First-principles data

Crystal & Space group & Case & Theory & Volume [Å³/atom] \\
\hline
tetragonal ordered Mg$_{0.5}$Zn$_{0.5}$S & P$\bar{4}$m2 & under biaxial strain of +1% in the (001) plane & PBEsol & 20.9 \\
cubic Eu$_2$FeH$_6$ & Fm$\bar{3}$m & under biaxial strain of +0.5% in the (001) plane & PBEsol & 10.1 \\
tetragonal AsGaO$_2$S & P4mm & - & vdW-DF2 & 15.9 \\
Fr2Ag3Cl5 & C2/m & - & PET-MAD-S 1.6 (machine-learned potential) & 29.6 \\
cubic AgCsF$_6$Fr$_2$ & Fm$\bar{3}$m & - & PET-MAD-S 1.6 (machine-learned potential) & 22.1 \\
cubic InPd$_3$ & Pm$\bar{3}$m & -0.8% strain applied along the [110] axis & PBEsol & 15.6 \\
monoclinic Al$_2$As$_2$InP & Pm & - & r2SCAN & 23.8 \\
PtVTe3S & P3m1 & - & rVV10 & 25.1 \\